Task: estimate the r2SCAN+rVV10 result for a shorted capacitor of polar (Pca21) ZrO2 (001) between Ti-ended TiN(111) electrodes (8 cation planes thick, rock-salt TiN strained to fit the film, abrupt single-domain model, polarization counted from cubic fluorite, with 1/2 O added and 1/2 H added for each outermost cation at its top interface, polarized toward the top interface, at the interface that the polarization points toward) (remark: not checked against measurements; the film reconstructed here).
Answer: areal density of contacts from the film's H to the electrode's Ti 3.8 per nm², shortest length of contacts from the film's H to the electrode's Ti 1.99 Å, mean length of contacts from the film's H to the electrode's Ti 2.05 Å, areal density of contacts from the film's O to the electrode's Ti 33.8 per nm², shortest length of contacts from the film's O to the electrode's Ti 2.07 Å and mean length of contacts from the film's O to the electrode's Ti 2.18 Å